First-principles data

Formula & Space group & Theory & a-axis lattice constant [Å] & Lattice constant c [Å] & measured \\
\hline
manganese diboride (MnB₂) & P6/mmm, No. 191 & DFT (PBEsol) & 2.985 & 2.880 & a = 3.007, c = 3.037 Å (AlB2 type) \\
Hf₂MnCo₃ & R3̄m, No. 166 & DFT (PBEsol) & 4.884 & 11.53 & - \\